Computed values

trigonal Sn3S3Se2Te (#156) by r2SCAN+D3(BJ) (remark: doubtful: the average over energy may be far from the value at the Fermi level itself, and can even change the other way) -> density of states within about 0.2 eV of the Fermi level 0.135 states/eV per atom
rhombohedral Ni9YLa2 (#166) by HSE06 -> density of states within about 0.4 eV of the Fermi level 0.501 states/eV per atom
RbKC2O2 (Cmcm), +3% uniaxial strain along [010], other dimensions held by LDA (remark: doubtful) -> hole mass (harmonic mean over directions) 2.754 m_e
tetragonal IrZr (#123) by GGA-PBEsol -> bulk modulus 210 GPa
triclinic RhPd3La4 (#2), +1% biaxial strain in the (001) plane by MACE-MPA-0 (machine-learned potential) -> energy relative to the unstrained cell 1.133 meV/atom, mean in-plane stress, positive in tension 0.712 GPa
monoclinic C10H4N4S4 (#14), at 4 GPa by HSE06+D3 -> longest distance from C to its first shell of neighbours 1.432 Å, change in volume -18.01 %
monoclinic PbO2 (#12) by r²SCAN -> energy of formation -0.96 eV per atom [experimental value: PbO2 (plattnerite, P42/mnm): formation enthalpy = -277.4 kJ/mol (298.15 K)]
monoclinic ZrNb4STe9 (#8) by LDA -> density of states within about 0.4 eV of the Fermi level 0.452 states/eV per atom
rhombohedral Pt3PdZr6Ta6 (#146) by GGA-PBEsol -> volume 18.1 Å³ per atom
tetragonal InPd2Zn (#123) by LDA -> energy of formation -0.54 eV per atom
triclinic Nb3TaP8 (#1) by HSE06 -> calculated band gap 0.00 eV
hexagonal CaCN2 (#194) by GGA-PBEsol -> density 2.322 g/cm³, mean distance to the nearest neighbour 1.538 Å, lattice constant a 3.663 Å, lattice constant c 9.859 Å, mean distance from the Ca site to its 6 nearest neighbours 2.447 Å [experimental value: CaCN2 (hexagonal, R-3m): density = 2.29 g/cm³ (298 K)]
hexagonal MoHf4N3 (#194) by mBEEF -> energy of formation -1.30 eV per atom
ReMo2WS8, freestanding sheet, -2% uniaxial strain along a shortest lattice vector by GGA-PBEsol -> density of states within about 0.2 eV of the Fermi level 0.554 states/eV per atom, energy relative to the unstrained cell 2.876 meV/atom, uniaxial stress, positive in tension -1.565 N/m
orthorhombic LiH2OCl (#51) by LDA -> elastic Debye temperature 470.7 K
hexagonal Ag5Ba (#191) by LDA (remark: doubtful: it includes the strain energy of another functional's geometry) -> energy of formation -0.12 eV per atom
monoclinic AuIrS4 (#10), +0.75% biaxial strain in the (001) plane by HSE06 -> calculated smallest direct gap 1.616 eV, hole mass (harmonic mean over directions) 0.630 m_e, energy relative to the unstrained cell 1.393 meV/atom, mean in-plane stress, positive in tension 1.561 GPa
tetragonal Al5Ni2RuCo2 (#99) by LDA -> density of states within about 0.2 eV of the Fermi level 0.499 states/eV per atom, spin polarisation near the Fermi level 2.24 %, largest spin moment on one atom 0.176 μB
monoclinic AlInCl6 (#5), +0.5% uniaxial strain along [100] by rev-vdW-DF2 -> volume 24.4 Å³ per atom
BaTl2Se2O8 (R-3m), +1.8% shear strain between [0001] and [11-20] by r²SCAN -> energy relative to the unstrained cell 0.246 meV/atom, shear stress 0.257 GPa
K2AgAuTe2 (P-6m2) by MACE-MPA-0 (machine-learned potential) -> elastic constant C44 7.08 GPa, Poisson's ratio (Hill average) 0.279, longitudinal speed of sound in a polycrystal 2.736 km/s, transverse speed of sound in a polycrystal 1.514 km/s, elastic Debye temperature 155.9 K
tetragonal Pt4TaSr2Si3 (#115) by PET-OMat-S (machine-learned potential) -> elastic constant C44 55.01 GPa, Poisson's ratio (Hill average) 0.373, longitudinal speed of sound in a polycrystal 3.927 km/s, transverse speed of sound in a polycrystal 1.769 km/s, elastic Debye temperature 221.7 K
CsLiLaRuO6 (F-43m) by SCAN+rVV10 -> density of states within about 0.2 eV of the Fermi level 0.526 states/eV per atom
MgZrN2 (P3m1) by HSE06 -> lowest optical phonon at the zone centre (negative if imaginary) 155.9 cm⁻¹
CsRbPdSi2 (P3m1) by r²SCAN -> elastic constant C13 2.65 GPa, elastic constant C33 153.3 GPa, elastic constant C44 1.63 GPa, Poisson's ratio (Hill average) 0.316
tetragonal Sn3Ag4Ba2P (#115), +4.5% shear strain between [110] and [001] by r²SCAN -> density of states within about 0.2 eV of the Fermi level 0.432 states/eV per atom, energy relative to the unstrained cell 3.183 meV/atom, shear stress 0.936 GPa
tetragonal FeW2B2 (#127) by MS-B86bl (remark: doubtful: it includes the strain energy of another functional's geometry) -> energy of formation -0.38 eV per atom
rhombohedral Cd2Pb2S3Se (#160), on the lattice of Pb2Zn2S3Se by GGA-PBEsol -> hole mass (harmonic mean over directions) 0.387 m_e
La4Rh4AlIn (C2/m) by optPBE-vdW -> calculated band gap 0.00 eV
hexagonal Cu2Pt3Ba (#191) by MACE-MPA-0 (machine-learned potential) -> elastic constant C44 47.99 GPa, Poisson's ratio (Hill average) 0.310, longitudinal speed of sound in a polycrystal 3.794 km/s, transverse speed of sound in a polycrystal 1.991 km/s, elastic Debye temperature 250.4 K
orthorhombic Cd2Ba (#74) by GGA-PBEsol -> bulk modulus 33 GPa
tetragonal RuTa5Ge2 (#115) by r2SCAN+D3(BJ)-ATM -> calculated band gap 0.00 eV